We ran r2SCAN on Ba2PdTeO6 (C2/m) and found that its shortest Te–O bond length is 1.93 angstrom, its shortest Pd–O bond length is 2.19 angstrom and its shortest Ba–O bond length is 2.65 angstrom.
When Mg6Ge2Si (P-62m) is calculated with r2SCAN, the heat of formation is -0.21 eV per atom.